HISS predicts that the (10-11) surface of InCrO3 in R-3 (8.6 Å film) has a valence band maximum below the vacuum level of 6.13 eV.
HSE06+D3(BJ) predicts that an isolated sheet of ScTaO$_4$ in P2/m, monoclinic (1 layer thick) has a valence band maximum below the vacuum level of 9.09 eV.
HSE06 hybrid DFT predicts that the (100) surface of Sr2In2O5 in C2/m (9.6 Å film) has a valence band maximum below the vacuum level of 4.66 eV.
DFT (PBEsol) gives the (010) facet of Ca$_5$MnP$_4$ in Cm, monoclinic (4.0-Å-thick slab) (remark: not the ground state) a valence band maximum below the vacuum level of 3.11 eV.
mTASK gives the (010) facet of YAsSe in Pnma, orthorhombic (7.7-Å-thick slab) a valence band maximum below the vacuum level of 4.81 eV.
r2SCAN meta-GGA gives the (110) surface of Rb5Cl4I in C2/m (13.4 Å film) a valence band maximum below the vacuum level of 5.57 eV.
TASK predicts that the (010) facet of Li$_2$TeS$_3$ in P2$_1$/c, monoclinic (17.0-Å-thick slab) has a valence band maximum below the vacuum level of 6.62 eV.
As measured, SnO2 (P42/mnm) has an ionisation energy of 7.9 eV. r2SCAN+SOC gives the (101) facet of rutile SnO$_2$ (13.3-Å-thick slab) a valence band maximum below the vacuum level of 7.46 eV.
HSE06@PBE gives the (110) surface of anatase-type ZrO2 in I41/amd (4.2 Å film) a valence band maximum below the vacuum level of 6.52 eV.
mTASK predicts that an isolated sheet of HfSn$_2$Se$_6$ in P-31m, trigonal (3 layers thick) has a valence band maximum below the vacuum level of 6.50 eV.
r2SCAN meta-GGA gives a sheet of Hf2S3Se a valence band maximum below the vacuum level of 6.37 eV.
HSE06 hybrid DFT gives the (100) facet of Si$_4$CGe$_3$ in I-42m, tetragonal (7.9-Å-thick slab) a valence band maximum below the vacuum level of 5.00 eV.
r2SCAN meta-GGA predicts that the (100) facet of Tl$_2$PdHgCl$_6$ in C2/m, monoclinic (10.3-Å-thick slab) has a valence band maximum below the vacuum level of 6.26 eV.
DFT (PBEsol) gives the (10-11) surface of hexagonal Gd2O2S in P-3m1 (5.9 Å film) a valence band maximum below the vacuum level of 2.07 eV.
MGGAC gives the (11-20) facet of Ga$_3$BN$_2$P$_2$ in P3m1, trigonal (8.3-Å-thick slab) a valence band maximum below the vacuum level of 5.48 eV.
r2SCAN+D3(BJ) gives an isolated sheet of In$_3$Ga$_3$S$_2$Te$_4$ in Cm, monoclinic (3 layers thick) a valence band maximum below the vacuum level of 5.42 eV.
r2SCAN meta-GGA gives the (001) facet of ZnAs$_2$ in P4$_3$2$_1$2, tetragonal (9.7-Å-thick slab) a valence band maximum below the vacuum level of 4.92 eV.
r2SCAN meta-GGA predicts that the (11-20) facet of InAl$_3$PAs$_3$ in R3m, rhombohedral (4.1-Å-thick slab) has a valence band maximum below the vacuum level of 5.88 eV.
HSE12s predicts that a sheet of HfZrTiS6 in Cm (1 layer) has a valence band maximum below the vacuum level of 6.89 eV.
HSE06 hybrid DFT predicts that the (110) facet of Rb$_2$KOCl in Cmcm, orthorhombic (7.9-Å-thick slab) has a valence band maximum below the vacuum level of 2.47 eV.
SCAN+rVV10 predicts that the (100) surface of BaAlSiF in P4/nmm (12.6 Å film) has a valence band maximum below the vacuum level of 3.29 eV.
r2SCAN+D3(BJ) gives a sheet of Hf2S3Te in C2/m (3 layers) (remark: doubtful) a valence band maximum below the vacuum level of 5.23 eV.
DFT-LDA gives the (110) facet of AgBO$_2$ in I-42d, tetragonal (4.9-Å-thick slab) a valence band maximum below the vacuum level of 5.75 eV.
r2SCAN+rVV10 gives a sheet of CrGaSe3 in Cmc21 (2 layers) a valence band maximum below the vacuum level of 5.92 eV.